Calculated properties

When an oxygen divacancy (V_O–V_O) in alpha-Al2O3 (spin state with total moment 1 μB for defect charge -1 and 0 μB for defect charge -2) is calculated with HSE06, the transition level above valence band (-1/-2) is 7.47 eV and the transition level below conduction band (-1/-2) is 0.64 eV.
We ran DD-RSH-CAM on substitutional Re on the Al site (Re_Al) in Al8SbAs7 [F-43m, No. 216] (ordered alloy, 16e Wyckoff site, mixed As3Sb1 coordination shell, average bond length 2.49 Å) (remark: spin-orbit coupling matters here, and is left out; less sure for a partly filled d or f shell) and found that its transition level above valence band (+1/0) is 0.69 eV and its transition level below conduction band (+1/0) is 1.09 eV.
When the Sn-F pair (Sn_Ga–F_i) in InGaZnO4 [P2/m, No. 10] (no cation disorder, net spin moment per supercell 1 μB in charge state +1 and 0 μB in charge state 0) is calculated with DD-r2SCAN, the transition level above valence band (+1/0) is 1.24 eV and the transition level below conduction band (+1/0) is 2.85 eV.
We ran HSE06 on Te on Si's site next to Zn on Si's site in diamond cubic Si [Fd-3m] (in its lowest form at each charge) and found that its transition level above valence band (+1/0) is 0.02 eV, its pressure coefficient of the transition level's height above the valence band (+1/0) is -6 meV/GPa and its pressure coefficient of the transition level's depth below the conduction band (+1/0) is -11 meV/GPa.
When vanadium (V, which isn't a vacancy) on Ga's site in GaAl3P4 [P-43m] (an ordered alloy) is calculated with r2SCAN with HSE06 band edges (remark: less sure for a partly filled d or f shell; this method missed its lab check), the transition level above valence band (+1/0) is 0.32 eV, the transition level below conduction band (+1/0) is 1.99 eV, the transition level above valence band (0/-1) is 2.03 eV and the transition level below conduction band (0/-1) is 0.28 eV.
We ran HISS on the Be-Mg pair (Be_Si–Mg_Si) in 4H-SiC (both defect sites at hexagonal (h) Si positions, net magnetization 1 μB in charge state -1 and 0 μB in charge state -2, with charge state -2 in a metastable structure) (remark: the spin is unsure; this method missed its lab check) and found that its transition level above valence band (-1/-2) is 1.39 eV and its transition level below conduction band (-1/-2) is 2.29 eV.
When substitutional C on the La site (C_La) in hexagonal La2O3 [P-3m1, No. 164] (spin state with total moment 1 μB for defect charge -2 and 2 μB for defect charge -3, metastable form of the defect at charge -3) is calculated with DD-r2SCAN (remark: it has rearranged away from the named sites; one charge is never the lowest (negative U); the same atoms are lower as another defect; the host itself traps this carrier about as well), the transition level above valence band (-2/-3) is 5.40 eV and the transition level below conduction band (-2/-3) is 0.63 eV.
We ran DD-r2SCAN on substitutional Fe on the Si site (Fe_Si) in zinc-blende SiGe [F-43m, No. 216] (alloy with ordered site occupancies, energetically preferred defect structure taken separately for each charge) (remark: not checked against measurements) and found that its transition level above valence band (-1/-2) is 1.02 eV, its pressure coefficient of the transition level's height above the valence band (-1/-2) is 4 meV/GPa and its pressure coefficient of the transition level's depth below the conduction band (-1/-2) is -20 meV/GPa.
When substitutional Ca on the Cd site (Ca_Cd) in wurtzite CdS [P63mc, No. 186] is calculated with DD-RSH-CAM (remark: a charge may not be stable), the transition level above valence band (+2/0) is 0.04 eV and the transition level below conduction band (+2/0) is 2.77 eV.
When the Mg-Ti pair (Mg_Al–Ti_Al) in wurtzite AlN (charge-state-specific ground-state geometry) is calculated with r2SCAN (remark: its two charges lie on unlike sites or axes; not checked against measurements), the transition level above valence band (0/-1) is 3.76 eV, the pressure coefficient of the transition level's height above the valence band (0/-1) is 13 meV/GPa and the pressure coefficient of the transition level's depth below the conduction band (0/-1) is 29 meV/GPa.
We ran r2SCAN on the Ga-Te pair (Ga_As–Te_As) in zinc-blende GaAs [F-43m, No. 216] (charge-state-specific ground-state geometry) (remark: the spin is unsure) and found that its transition level above valence band (+1/0) is 0.01 eV, its pressure coefficient of the transition level's height above the valence band (+1/0) is -11 meV/GPa and its pressure coefficient of the transition level's depth below the conduction band (+1/0) is 122 meV/GPa.
When interstitial Ni in Dy2O3 [Ia-3] is calculated with r2SCAN with HSE06 band edges (remark: a lower state may be missing; less sure for a partly filled d or f shell; an unsure finite-size correction; the carriers may be the host's own; a charge may not be stable; the host's gap may be too narrow), the transition level above valence band (+4/+3) is 0.33 eV and the transition level below conduction band (+4/+3) is 5.12 eV.